* low-density a-InGaZnO4 (ρ = 4.75 g/cm³), O atom (bonded to 1 In and 3 Zn at 1.90 to 2.27 Å), non-defective cell, melt-quench realization 5: r²SCAN with semicore states (remark: such values missed their lab check; a learned potential made the glass) nuclear quadrupole coupling constant C_Q of ¹⁷O -1.26 MHz